We ran DFT-HSE06 on extra O atom at an interstitial site near the amorphous La2O3/amorphous SiO2 interface (site 5.3 Å deep on the a-La2O3 side of interface 1, coordination 3 La + 1 O for q = +2, 4 La for q = -2, EF at the a-La2O3 VBM, chemical potential from molecular O2) (remark: one site in one model; not checked against measurements) and found that its formation energy of the defect with charge q = +2 is -2.85 eV, its formation energy of the defect with charge q = +1 is -0.96 eV and its formation energy of the defect with charge q = 0 is -0.25 eV.
We ran HISS on F_i in a-Ga-Zn-O (Ga:Zn = 1:1) (site where it relaxes to a fluoride ion in charge state -1, F coordinated to two Zn atoms at 1.94 and 1.99 Å, EF at the CBM, relative to ½F2) (remark: a learned potential made the glass; not checked against measurements; one site in one model; includes a lasting rearrangement of the glass) and found that its formation energy at charge -1 is -4.38 eV.
When extra O atom at an interstitial site near the amorphous SiO2/amorphous InGaZnO4 interface (1.8 Å into the amorphous SiO2 from interface 1, bonded to 2 Si at charge +2, bonded to 2 Si at charge -2, Fermi level at the VBM of amorphous InGaZnO4, against O2 molecules) is calculated with DFT-HSE06 (remark: one site in one model; includes a wider rearrangement of the stack; the defect moves or rebonds away from this site; not converged with the cell's size; not checked against measurements), the formation energy of the defect with charge q = +1 is 0.84 eV.
We ran r2SCAN+rVV10//rev-vdW-DF2 on Cu(P(CH3)3)Cp adsorbed on Al-terminated θ-CuAl2(001) precovered with 6.0 C2H5 per nm² (surface cell area 1.83 nm²) (remark: the same calculation in rev-vdW-DF2 missed its lab check on clean surfaces; the search may have missed a lower arrangement of the layer) and found that its formation energy (against Cu(P(CH3)3)Cp(g)) is -0.59 eV.
When interstitial O near the interface of amorphous HfO2 on amorphous In3GaZn2O8 (4.3 Å into the amorphous In3GaZn2O8 from interface 2, bonded to 1 In + 2 O at charge +2, bonded to 3 In + 1 Zn at charge -2, Fermi level at the VBM of amorphous In3GaZn2O8, against O2 molecules) is calculated with HISS (remark: one site in one model; not checked against measurements), the formation energy of the defect with charge q = 0 is 1.07 eV.
When vacant N site near the boundary between Al2SiO5 and GaN(0001) (6.1 Å into the GaN from interface 2, the N face, (000-1), of GaN against Al2SiO5, at a site bonded to 4 Ga, Fermi level at the VBM of GaN, against N2 molecules) is calculated with DFT-r2SCAN (remark: one site in one model; not converged with the cell's size; an unsure charge correction; not checked against measurements), the formation energy of the defect with charge q = +3 is 0.92 eV.
We ran rev-vdW-DF2 on atomic N adsorbed on Ru(0001) precovered with 2.9 tmm per nm² (1.02 nm² cell, tmm: trimethylenemethane) (remark: this method missed its lab check on clean surfaces) and found that its formation energy (reference species: NH3(g), H2(g)) is -0.11 eV and its change in adsorbate binding energy from the clean surface (positive = weakened, negative = strengthened) is 0.26 eV.
When F_O in amorphous In-Ga-Zn-O (In:Ga:Zn = 1:1:2) (O site originally coordinated by Ga (1.82 Å) and two Zn (1.96, 1.97 Å), EF at the CBM, referenced to ½F2 and ½O2) is calculated with DFT-r2SCAN (remark: a learned potential made the glass; not checked against measurements; one site in one model; in a larger cell the conduction band may take its electrons; includes a lasting rearrangement of the glass), the formation energy at charge -1 is 1.24 eV.
We ran optB88-vdW//rev-vdW-DF2 on Hf(HN(CH3)2)CpN adsorbed on Hf/N-terminated HfN(100) (remark: the same calculation in rev-vdW-DF2 missed its lab check) and found that its formation energy taking Hf(s), CH4(g), NH3(g) and H2(g) as the reference states is 4.51 eV.
When interstitial Si near the interface of SiO2 on Si(001) (model 3) (1.0 Å into the amorphous SiO2 from interface 1, bonded to 3 O at charge +2, bonded to 1 H + 3 Si at charge 0, Fermi level at the VBM of Si, against Si) is calculated with DFT-r2SCAN (remark: one site in one model; not checked against measurements), the formation energy of the defect with charge q = +2 is 3.05 eV.
When the MoI adsorbate on a Mo/Si-terminated (110) slab of tetragonal MoSi2 is calculated with RPBE//rev-vdW-DF2 (remark: the same calculation in rev-vdW-DF2 missed its lab check), the formation energy referenced to solid Mo and gas-phase HI and H2 is -0.07 eV.
We ran r2SCAN+rVV10//rev-vdW-DF2 on SiH2I adsorbed on Si-terminated CoSi2(111) precovered with 6.3 CH2CHCH2 per nm² (1.12 nm² cell) (remark: the same calculation in rev-vdW-DF2 missed its lab check on clean surfaces; the surface itself rearranges; the layer rearranges into a higher form than its reference, and a lower one may exist; the search may have missed a lower arrangement of the layer) and found that its E_form (ref. SiH4(g), HI(g), H2(g)) is 0.27 eV and its change in adsorbate binding energy from the clean surface (positive = weakened, negative = strengthened) is 2.23 eV.
When H_i near the interfaces of Hf0.5Zr0.5O2 with a SiO2 interlayer on Si(001) (0.7 Å into the amorphous SiO2 from interface 1, the upper (001) face of Si against SiO2, bonded to 2 Si at charge +1, bonded to 1 Si at charge -1, Fermi level at the VBM of Si, against H2 molecules) is calculated with DFT-r2SCAN (remark: one site in one model; its depth differs with its charge; not checked against measurements), the formation energy of the defect with charge q = +1 is 0.72 eV.
We ran rev-vdW-DF2 on SiH3SiH2 at Si-terminated WSi2(112) (tetragonal polymorph) precovered by 4.0 N(CH3)2 per nm² (surface cell area 1.24 nm²) (remark: this method missed its lab check on clean surfaces) and found that its formation energy (reference species: SiH4(g), H2(g)) is -0.45 eV and its change in adsorbate binding energy from the clean surface (positive = weakened, negative = strengthened) is 0.51 eV.
When H_i near the HfO2/InP(001) interface with In termination (4.5 Å into the InP from interface 2, the lower cation-terminated (001) face of InP against HfO2, bonded to 1 H at charge +1, bonded to 1 In at charge -1, Fermi level at the VBM of InP, against H2 molecules) is calculated with HISS (remark: one site in one model; not checked against measurements), the formation energy of the defect with charge q = 0 is 1.51 eV.
When silicon on the gallium site near the interface of Si3N4 on polar-face Al0.25Ga0.75N (5.8 Å into the Al0.25Ga0.75N from interface 1, the metal face, (0001), of Al0.25Ga0.75N against Si3N4, at a site bonded to 4 N, Fermi level at the VBM of Al0.25Ga0.75N, against Si and α-Ga) is calculated with DFT-HSE06 (remark: one site in one model; a hybrid's energy for a metal is a doubtful reference; not checked against measurements), the formation energy of the defect with charge q = +1 is -3.46 eV.
We ran RPBE on r2SCAN geometries on a neutral Si-site vacancy in iridium monosilicide (IrSi) (#62) (remark: not checked against measurements) and found that its defect formation energy with the Si chemical potential set to bulk Si is 3.24 eV.
When oxygen vacancy in amorphous In–W–O (In:W = 5:1) (mean of 7 O sites each with 3 In nearest neighbours, EF = E_CBM, ½O2 reference) is calculated with DFT-HSE06 (remark: a learned potential made the glass; not checked against measurements; single trapped electrons weren't searched, and may be lower in hybrids; at some sites another trap is over 1 eV lower), the formation energy at charge 0 is 2.91 eV.
We ran RPBE//rev-vdW-DF2 on Ta(CH3OH)(CH3O)4(NH) adsorbed on the N-terminated (10-11) surface of ε-TaN (remark: the same calculation in rev-vdW-DF2 missed its lab check; some starts fell apart, so it may be short-lived) and found that its formation energy referenced to solid Ta and gas-phase CH4, H2O, NH3 and H2 is 2.04 eV.
When the O_N substitutional defect near the Al2O3/GaN(0001) interface (6.1 Å into the GaN from interface 2, the N face, (000-1), of GaN against Al2O3, at a site bonded to 4 Ga, Fermi level at the VBM of GaN, against O2 molecules and N2 molecules) is calculated with HISS (remark: one site in one model; not checked against measurements), the formation energy of the defect with charge q = +1 is -4.54 eV.
We ran r2SCAN+rVV10//rev-vdW-DF2 on Zr(CH3C(CH2)CH3)Cp2Cl adsorbed on Al-terminated D023-ZrAl3(110) (remark: the same calculation in rev-vdW-DF2 missed its lab check) and found that its formation energy taking Zr(s), CH4(g), HCl(g) and H2(g) as the reference states is 11.36 eV.
When atomic H adsorbed on Ni/Si-terminated NiSi(111) precovered with 1.3 (EtCp) per nm² (surface cell area 1.54 nm²) is calculated with optB88-vdW//rev-vdW-DF2 (remark: the same calculation in rev-vdW-DF2 missed its lab check on clean surfaces), the H2(g)-referenced formation energy is -0.64 eV.
When O interstitial in amorphous In-Ga-Zn-O (In:Ga:Zn = 5:1:6) (site that relaxes to a peroxide ion in charge state 0, with one O bonded to two Zn at 1.97 and 1.99 Å and the second O to two In at 2.15 and 2.24 Å, EF = E_CBM, μ referenced to ½O2) is calculated with HSE06 (relaxed in HSE06) (remark: a learned potential made the glass; not checked against measurements, and a related check on crystals missed; one site in one model; a lower form of another sort isn't counted), the formation energy at charge -1 is 0.95 eV.
When AlH(CH3)* on Al-terminated RuAl(100) at a preadsorbed EtCp coverage of 2.5 nm⁻² (surface cell area 1.61 nm²) is calculated with optB88-vdW//rev-vdW-DF2 (remark: the same calculation in rev-vdW-DF2 missed its lab check on clean surfaces; the layer rearranges into a higher form than its reference, and a lower one may exist; the search may have missed a lower arrangement of the layer), the formation energy with respect to solid Al and gas-phase CH4 is 0.23 eV.
We ran r2SCAN+rVV10//rev-vdW-DF2 on adsorbed CH2 on the Si-terminated (10-12) surface of NbSi2 at a preadsorbed Si coverage of 11.7 atoms nm⁻² (surface cell area 1.53 nm²) (remark: the same calculation in rev-vdW-DF2 missed its lab check on clean surfaces; the layer has a lower arrangement that the search missed) and found that its formation energy (reference species: CH4(g), H2(g)) is -0.06 eV and its change in adsorbate binding energy from the clean surface (positive = weakened, negative = strengthened) is -0.49 eV.
When a neutral Al-site vacancy in platinum dialuminide (PtAl2) (#225) is calculated with PBEsol on r2SCAN geometries (remark: not checked against measurements), the defect formation energy with the Al chemical potential set to bulk Al is 2.51 eV.
When V_O near the interface of amorphous HfO2 deposited on monolayer WS2 (a-HfO2, distance to interface 2: 4.3 Å, site coordination: 4 Hf, EF = E_VBM(ML WS2), reference: O2 molecule) is calculated with HSE06+D3(BJ) (remark: one site in one model; includes a wider rearrangement of the stack; not converged with the cell's size; a lower structure may be missing; not checked against measurements), the formation energy of the defect with charge q = +2 is 0.20 eV.
When interstitial C near the interface of Al2O3 on 4H-SiC(0001) (2.8 Å into the amorphous Al2O3 from interface 1, the Si face, (0001), of 4H-SiC against Al2O3, bonded to 1 Al + 2 O at charge +2, bonded to 2 Al + 1 H + 1 O at charge -2, Fermi level at the VBM of 4H-SiC, against graphite) is calculated with DFT-HSE06 (remark: one site in one model; its depth differs with its charge; not checked against measurements), the formation energy of the defect with charge q = +2 is 1.92 eV.
We ran r2SCAN+rVV10//rev-vdW-DF2 on CHCHCC adsorbed on the Rh (100) facet (remark: the same calculation in rev-vdW-DF2 missed its lab check) and found that its formation energy (reference species: CH4(g), H2(g)) is 4.19 eV.
We ran HISS on Sb_Si near the Si4O5N2/Si(001) interface (1.2 Å into the amorphous Si4O5N2 from interface 2, at a site bonded to 1 N + 3 O, Fermi level at the VBM of Si, against rhombohedral Sb and Si) (remark: one site in one model; not checked against measurements) and found that its formation energy of the defect with charge q = -1 is 6.79 eV.
When near-interfacial V_O in an amorphous La2O3/HfO2 bilayer, both layers amorphous (2.3 Å into a-La2O3 from interface 1, 4 La neighbors, EF = E_VBM(a-La2O3), O2 molecule reference) is calculated with DFT-r2SCAN (remark: one site in one model; a lower electronic state wasn't relaxed; not converged with the cell's size; not checked against measurements), the formation energy of the defect with charge q = -2 is 13.33 eV.
We ran DFT-HSE06 on an As-vacancy defect close to the HfO2-on-GaAs(001) interface (GaAs termination: Ga) (7.6 Å into the GaAs from interface 1, the upper cation-terminated (001) face of GaAs against HfO2, at a site bonded to 4 Ga, Fermi level at the VBM of GaAs, against grey As) (remark: one site in one model; the defect moves or rebonds away from this site; not checked against measurements) and found that its formation energy of the defect with charge q = -3 is 6.40 eV.